| compound | space group | functional | remark | top optical phonon [cm-1] |
|---|---|---|---|---|
| Al3In | I4/mmm | DFT (PBEsol) | without LO-TO splitting | 254 |
| rhombohedral PbSi₄ | #160 | PET-OMat-S (machine-learned potential) | without LO-TO splitting | 464 |